A neutral cadmium-on-tellurium antisite defect (Cd(Te)) (next to 4 Hg) in ordered Cd0.2Hg0.8Te [I-4, tetragonal] (30-site supercell, all Δμ = 0 relative to the elemental phases) was studied in SevenNet-0 (machine-learned potential), where its ΔE_f equals 0.7 eV.